otherwise clean Si(001)-2×1 with its in-plane lattice constant strained by −1.5%, reaction SiH3* → SiH2* + H* (decomposition of an adsorbed fragment; the group's H moves to a surface Si atom that is three or more bonds from its site, and its Si atom bonds to a surface Si atom that is two bonds from its site) at the two atoms of one dimer (Si-SiH3 and Si-H), 2.29 nm² cell by r2SCAN+rVV10 (remark: this method missed its lab check on barriers; a bare dimer is flat rather than buckled in some state; a spin crossing wasn't calculated; its electronic state is in doubt) => activation energy 0.98 eV, reverse barrier 1.66 eV
α-cristobalite SiO2(101) with 4.9 single silanols per nm², reaction O-In(acac)2* + H2O → O-In(OH)(acac)* + Hacac (co-reactant's ligand exchange; following O-H* + In(acac)3 → O-In(acac)2* + Hacac; the grafted In is bonded to one O and one OH of the surface), 1.63 nm² cell by RPBE//r2SCAN+rVV10 (remark: r2SCAN+rVV10 missed its lab check on barriers; a higher saddle may lie on the way; a lower path may exist) => energy barrier relative to the adsorbed reactants 0.61 eV, transition state energy E$_{TS}$ referenced to the non-interacting reactants 0.29 eV, ΔE‡_rev (adsorbed products → TS) 0.05 eV
otherwise Cl-passivated Ge(001)-2×1 surface, reaction BCl3(g) → BCl2* + Cl* (dissociative adsorption) at the two atoms of one dimer (bare Ge and bare Ge), 2.56 nm² cell by RPBE//r2SCAN+rVV10 (remark: r2SCAN+rVV10 missed its lab check on barriers; a barrierless path may exist) => activation barrier relative to the adsorbed state 0.27 eV, relative energy of the transition state (zero = separated reactants) 0.52 eV, reverse barrier 0.46 eV, effective energy barrier (largest climb from any state to any later state on the path) 0.52 eV
hydroxylated α-Al2O3(0001), with 15.3 bridging OH per nm², reaction O-AlH2(NEtMe2)* + H2O → O-AlH(OH)(NEtMe2)* + H2 (co-reactant's ligand exchange; following O-H* + AlH3(NEtMe2) → O-AlH2(NEtMe2)* + H2; the grafted Al is bonded to one O and one OH of the surface), 1.37 nm² cell by HSE06-D3(BJ)//r2SCAN+rVV10 (remark: r2SCAN+rVV10 missed its lab check on barriers; other bonds change too) => activation barrier relative to the adsorbed state 0.65 eV, relative energy of the transition state (zero = separated reactants) 0.00 eV, ΔE‡_rev (adsorbed products) 1.24 eV
otherwise clean Si(001)-2×1, with its top layer of Ge, reaction BCl* → B* + Cl* (decomposition of an adsorbed fragment; the group's Cl moves to a surface Ge atom that is two bonds from its site) bridging the two atoms of one dimer (Ge and Ge), 2.36 nm² cell by rev-vdW-DF2//r2SCAN+rVV10 (remark: r2SCAN+rVV10 missed its lab check on barriers; a state with two lone dangling bonds may have a lower, spin-polarized form; the reference surface isn't in its lowest form) => activation energy 1.37 eV, reverse barrier 0.42 eV
clean AlN(10-10), reaction AsH3(g) → AsH2* + H* (dissociative adsorption; AsH2 goes to the Al atom and H to the N atom) at two bonded surface atoms (bare Al and bare N), 1.23 nm² cell by r2SCAN+rVV10 (remark: this method missed its lab check on barriers) => energy barrier relative to the adsorbed reactants 0.82 eV, transition state energy E$_{TS}$ referenced to the non-interacting reactants -0.16 eV, reverse barrier 2.09 eV
β-Si$_3$N$_4$(10$\bar{1}$0) slab capped with 4.5 NH$_2$/nm² and 4.5 NH/nm², etch step (*N)SiF3 + HF(g) + NH3(g) → *NH + NH3(g) + SiF4(g) (HF breaking the last Si-N back bond, with NH3 as the proton's relay; once the site has reacted with 2 HF; the site also has a dative bond to *NH2), 1.32 nm² cell by r2SCAN+rVV10 (remark: this method missed its lab check on barriers) => activation barrier relative to the adsorbed reactants 0.97 eV, transition state energy E$_{TS}$ referenced to the free reactants -0.58 eV, reverse activation barrier measured from an intermediate state 1.48 eV, ΔE$_{overall}$ (maximum of later-state minus earlier-state energy, incl. desorption) 1.66 eV
3C-SiC(001) (2×1), H-covered apart from the site, reaction SiCl2(g) + CH3* → CH2(SiHCl2)* (insertion in a surface bond) at a surface Si atom, a neighbouring Si bears H, 1.52 nm² cell by HSE06-D3(BJ)//r2SCAN+rVV10 (remark: not checked against measurements) => activation barrier relative to the adsorbed state 2.09 eV, relative energy of the transition state (zero = separated reactants) 1.43 eV, reverse barrier 3.43 eV, effective energy barrier (largest climb from any state to any later state on the path) 2.09 eV
fully H-terminated diamond(111) (1 ML, one H per top-layer C), etch step (*C)3CH + HCl(g) → (*C)3CCl + H2(g) (HCl replacing H), 0.88 nm² cell by HSE06-D3(BJ)//r2SCAN+rVV10 with a CCSD(T) cluster correction (remark: r2SCAN+rVV10 missed its lab check on barriers; the saddle may be that of another motion) => activation barrier relative to the adsorbed reactants 3.51 eV, transition state energy E$_{TS}$ referenced to the free reactants 3.37 eV, ΔE‡_rev (adsorbed products → TS) 2.78 eV, ΔE$_{overall}$ (maximum of later-state minus earlier-state energy, incl. desorption) 3.51 eV
a-La$_2$O$_3$, reaction La-O + NH3 → La-NH2 + H-O of one molecule with one La-O bond, at one 2.34 Å bond picked as typical, with the attacked La bonded to 7 O, and the leaving O to 4 La at angles of 96°, 102° and 102° to the bond by r2SCAN+rVV10 (remark: barely checked against measurements; a learned potential made the glass; other bonds change too; probably about 0.2 eV too low, to judge by coupled cluster on molecules; the search is unsure in glasses with a metal; includes the molecule's move from another atom, where it may react more easily; the attacked bond doesn't fully break; a higher saddle may lie on the way) => ΔE‡ relative to the molecule's lowest minimum beside the bond 1.44 eV